Computed values

| compound | space group | case | method | remark | theoretical VBM–CBM gap [eV] | lab value |
|---|---|---|---|---|---|---|
| ordered W0.5Mo0.5SeTe | P3m1 | +2.25% biaxial strain in the (0001) plane, other dimensions held | PBE+D3(BJ) | - | 0.61 | - |
| SnHg2F6 | P-31m | - | GGA-PBEsol | - | 0.67 | - |
| NbTiN2 | P-6m2 | on the lattice of HfNbN2 | r²SCAN+rVV10 | - | 0.00 | - |
| Ni4Mn4Co4Cu3Fe | I4mm | at 10 GPa | BLYP | - | 0.00 | - |
| BiLaO3 | R3c | -1% uniaxial strain along [0001] | HSE06@PBE | - | 4.37 | - |
| ordered PbS0.25Se0.25Te0.5 | Pmm2 | - | HSE06 | doubtful: the step to a band edge, which was taken from another method's bands, may not hold here | 1.00 | - |
| HgCdMgSe3 | P3m1 | - | GW (G0W0@PBEsol) | - | 0.76 | - |
| ordered Ba0.5Sr0.25Ca0.25TiO3 | I4/mmm | -2% biaxial strain in the (110) plane | PBE0 | - | 4.14 | - |
| bcc Na | - | at 6 GPa | LDA | - | 0.00 | Na (bcc, Im-3m) at ambient pressure: band gap = 0 eV (a metal, no gap) |
| ordered Cd0.5Zn0.5Te | P3m1 | - | PBEsol+D3 | - | 1.07 | - |
| beta-Ge3N4 | P63/m | -1.5% biaxial strain in the (0001) plane, other dimensions held | HSE06 | - | 3.61 | - |
| NiCo2Pt | P3m1 | - | GGA-PBE | - | 0.00 | - |
| AlAgAs2P2 | C2 | at 1.5 GPa | HSE06@PBE | - | 1.61 | - |
| ordered Rb0.5Na0.5HO | Pm | +1% biaxial strain in the (001) plane | LDA | - | 2.31 | - |
| 3R-MoS2 | - | -0.5% biaxial strain in the (0001) plane | GW (G0W0@PBEsol) | - | 1.14 | - |
| double perovskite AlSr2SbO6 | - | - | HSE06@PBE | - | 3.64 | - |
| PbSi7C8 | R3m | +1% biaxial strain in the (0001) plane | LDA | doubtful: the gap is so narrow that the bands may be crossed or inverted | 0.05 | - |
| SiO2 | I41/amd | - | HSE06 | - | 8.19 | SiO2 (amorphous): band gap = 8.9 eV (approximate) |
| ordered Cd0.25Hg0.25Zn0.5Se | P3m1 | P3m1 order with 40% unlike pairs | GGA-PBEsol | doubtful: the gap is so narrow that the bands may be crossed or inverted | 0.11 | - |
| RbSO2F | P21/m | +2% biaxial strain in the (001) plane, other dimensions held | HSE06@PBE | - | 5.77 | - |
| PbSrSbI | Pmm2 | on the lattice of SrPbAsI | r²SCAN+D3(BJ) | - | 0.51 | - |
| Ni2Hf3Si3 | Cmcm | +1.5% biaxial strain in the (001) plane, other dimensions held | LDA | - | 0.00 | - |
| WMoMgBaO8 | I-4 | - | BLYP | - | 3.08 | - |
| ordered Sn0.5Si0.5S0.5Se1.5 | - | 2D sheet | HSE06 | - | 0.62 | - |
| RuIrGeSi | P4mm | +1% biaxial strain in the (001) plane, other dimensions held | GGA-PBE | - | 0.00 | - |
| Na4H3F | Pm-3m | +0.5% uniaxial strain along [110] | GGA-PBEsol | - | 3.65 | - |
| Cu2LiAgTe2 | P-3m1 | on the lattice of NaLiCu2Te2 | WC | - | 0.00 | - |
| ZnMg5O6 | P2/m | - | HSE06 | - | 5.18 | - |
| ordered Ga0.5Al0.5Bi | P-4m2 | +2% uniaxial strain along [001] | HSE06 | - | 0.00 | - |
| Ge7SSe3Te3 | Cm | - | r²SCAN | - | 0.49 | - |
| zinc-blende InP | - | - | LDA | - | 0.60 | band gap = 1.3 eV (300 K) |
| Ga2Sc8BiYN12 | C2/m | - | HSE03 | - | 0.00 | - |